Simulation summary

ordered Ge0.75Si0.25 (#156), +2.4% uniaxial strain along [1-100], other dimensions held by GFN1-xTB (tight binding) -> energy relative to the unstrained cell 5.213 meV/atom, uniaxial stress, positive in tension 2.844 GPa
NbAs (#109), +1% biaxial strain in the (110) plane by LDA -> energy relative to the unstrained cell 4.279 meV/atom, mean in-plane stress, positive in tension 3.970 GPa
W2ReO9 (#65), -0.75% uniaxial strain along [100] by LDA -> energy relative to the unstrained cell 0.524 meV/atom, uniaxial stress, positive in tension -1.652 GPa
GeSi5N8 (Pm), +1% biaxial strain in the (001) plane by GFN1-xTB (tight binding) -> energy relative to the unstrained cell 2.288 meV/atom, mean in-plane stress, positive in tension 3.145 GPa
YSc2AlN4 (#139), +3% uniaxial strain along [100], other dimensions held by PBEsol -> energy relative to the unstrained cell 9.921 meV/atom, uniaxial stress, positive in tension 8.900 GPa
Fe4N (#221), +1% uniaxial strain along [001], other dimensions held by rSCAN (remark: doubtful) -> energy relative to the unstrained cell 1.052 meV/atom, uniaxial stress, positive in tension 3.019 GPa
CoAuSi4 (#166), +1.6% biaxial strain in the (10-10) plane, other dimensions held by PET-OMAD-S (machine-learned potential) -> energy relative to the unstrained cell 6.768 meV/atom, mean in-plane stress, positive in tension 4.442 GPa
Mn5C2 (C2/c), -1.5% biaxial strain in the (001) plane by MACE-MPA-0 (machine-learned potential) -> energy relative to the unstrained cell 4.562 meV/atom, mean in-plane stress, positive in tension -5.472 GPa
YVO4 (#141), +3% uniaxial strain along [110] by MACE-MPA-0 (machine-learned potential) -> energy relative to the unstrained cell 2.554 meV/atom, uniaxial stress, positive in tension 1.962 GPa
HfSn3S8, sheet, +2% biaxial strain in its plane by LDA -> energy relative to the unstrained cell 8.354 meV/atom, mean in-plane stress, positive in tension 1.678 N/m
orthorhombic NiSi (#62), -1% biaxial strain in the (010) plane by PBEsol -> energy relative to the unstrained cell 1.445 meV/atom, mean in-plane stress, positive in tension -1.919 GPa
cubic SrTiO3 (Pm-3m), -4.5% uniaxial strain along [111], other dimensions held by LDA -> energy relative to the unstrained cell 29.12 meV/atom, uniaxial stress, positive in tension -18.25 GPa
CrTe2, sheet, +1.6% uniaxial strain along a shortest lattice vector, other dimensions held by PET-OMat-S (machine-learned potential) -> energy relative to the unstrained cell 1.205 meV/atom, uniaxial stress, positive in tension 0.632 N/m
ordered CuIn0.5Al0.5S2 (#82), +2% biaxial strain in the (001) plane, other dimensions held by PET-OMat-S (machine-learned potential) -> energy relative to the unstrained cell 7.396 meV/atom, mean in-plane stress, positive in tension 2.802 GPa
arsenopyrite (FeAsS), +2% biaxial strain in the (100) plane, other dimensions held by PBEsol (remark: doubtful) -> energy relative to the unstrained cell 14.44 meV/atom
ZrNbW2N4 (#25), -1.5% biaxial strain in the (001) plane, other dimensions held by r2SCAN (remark: doubtful) -> energy relative to the unstrained cell 13.00 meV/atom
SrAuBi (#194), +1% biaxial strain in the (10-10) plane, other dimensions held by PBE -> energy relative to the unstrained cell 1.517 meV/atom, mean in-plane stress, positive in tension 0.864 GPa
InSc2AlN4 (P-4m2), +1.5% biaxial strain in the (001) plane by LDA -> energy relative to the unstrained cell 1.625 meV/atom, mean in-plane stress, positive in tension 1.265 GPa
ordered Si0.5Ge0.5 (#156), -0.75% uniaxial strain along [0001] by PET-OMat-S (machine-learned potential) -> energy relative to the unstrained cell 0.604 meV/atom, uniaxial stress, positive in tension -1.194 GPa
Sc2TiSiO7 (#8), +1% uniaxial strain along [100] by rigid-ion Morse (force field) -> energy relative to the unstrained cell 0.300 meV/atom, uniaxial stress, positive in tension 0.691 GPa
Li2BiAsF12 (#2), -1% uniaxial strain along [001] by PBE -> energy relative to the unstrained cell 0.389 meV/atom, uniaxial stress, positive in tension -0.249 GPa
V3Hf2Ta3C8 (#6), +3% biaxial strain in the (100) plane by PET-OMAD-S (machine-learned potential) -> energy relative to the unstrained cell 33.30 meV/atom, mean in-plane stress, positive in tension 16.23 GPa
B3NP2 (#44), +3% biaxial strain in the (100) plane by PET-OMAD-S (machine-learned potential) -> energy relative to the unstrained cell 27.54 meV/atom, mean in-plane stress, positive in tension 14.79 GPa
Fe2Co2Ni (#160), -3% biaxial strain in the (0001) plane by MEAM (force field) -> energy relative to the unstrained cell 25.04 meV/atom, mean in-plane stress, positive in tension -12.61 GPa
Cu3In2AlO6 (C2/m), +4.5% biaxial strain in the (010) plane by PBEsol (remark: doubtful) -> energy relative to the unstrained cell 47.52 meV/atom
rock salt AgCl, +3% biaxial strain in the (110) plane, other dimensions held by MACE-MPA-0 (machine-learned potential) -> energy relative to the unstrained cell 10.28 meV/atom, mean in-plane stress, positive in tension 2.299 GPa
TaNbO5 (Pm), -1.6% biaxial strain in the (001) plane by PET-OMAD-S (machine-learned potential) -> energy relative to the unstrained cell 7.784 meV/atom, mean in-plane stress, positive in tension -5.321 GPa
ordered Sc0.6Ga0.2Al0.2N (#107), -1.5% biaxial strain in the (001) plane by PBEsol -> energy relative to the unstrained cell 6.730 meV/atom, mean in-plane stress, positive in tension -6.986 GPa
Ba3C (#193), +0.5% biaxial strain in the (0001) plane by PET-OMat-S (machine-learned potential) -> energy relative to the unstrained cell 0.234 meV/atom, mean in-plane stress, positive in tension 0.145 GPa
ordered AlSe0.5S0.5 (#187), -0.75% biaxial strain in the (0001) plane by r2SCAN+rVV10 -> energy relative to the unstrained cell 1.158 meV/atom, mean in-plane stress, positive in tension -1.036 GPa
Fe2CoPtNi8 (Amm2), -2.4% uniaxial strain along [001] by EAM (force field) -> energy relative to the unstrained cell 4.550 meV/atom, uniaxial stress, positive in tension -5.704 GPa
Co3NiSi8 (Cmmm), -3% biaxial strain in the (001) plane by GFN1-xTB (tight binding) -> energy relative to the unstrained cell 17.60 meV/atom, mean in-plane stress, positive in tension -7.739 GPa